{"compound": "BiIr4As3S4", "space_group": "No. 146", "method": "DFT-LDA", "remark": "doubtful: it includes the strain energy of another functional's geometry", "ΔE_mix vs. P213 IrBiS and P213 IrAsS [meV atom⁻¹]": 55.44}
{"compound": "(11-20)-oriented Cd4NaAs3 surface", "space_group": "No. 166", "system": "film 8.9 angstroms in thickness", "method": "SOGGA", "remark": "doubtful: the gap is so narrow that the bands may be crossed or inverted", "calculated Eg [eV]": 0.06}
{"compound": "Hf6N5", "space_group": "No. 12", "method": "HSE", "average DOS within approximately ±0.4 eV of the Fermi level [states/eV per atom]": 0.291}
{"compound": "Cu2LiSbSe4", "space_group": "No. 121", "system": "Pb at the Sb position, 1-in-4 replacement", "method": "AM05", "remark": "doubtful: it includes the strain energy of another functional's geometry", "substitution energy [eV]": -0.12}
{"compound": "LiNbO2", "space_group": "P63/mmc", "system": "Si substituting for O, 1 in 16", "method": "r²SCAN", "a-axis length [Å]": 2.941, "unit cell dimension c [Å]": 11.48, "doped-site bond distance d_avg, averaged over the 6 nearest neighbours [Å]": 2.568, "change in average atomic volume [%]": 13.18}
{"compound": "NbHf4C5", "space_group": "No. 87", "method": "PET-OMat-S (machine-learned potential)", "min. optical phonon freq. at Γ (imag. as negative) [cm^-1]": 152.9}
{"compound": "(100)-oriented La4SrTe5 surface", "space_group": "No. 139", "system": "film 9.1 angstroms in thickness", "method": "AM05", "work function [eV]": 2.50}
{"compound": "(001)-oriented Mo3Ta2 surface", "space_group": "No. 123", "system": "film 8.0 angstroms in thickness", "method": "GGA-PBEsol", "work function [eV]": 3.98}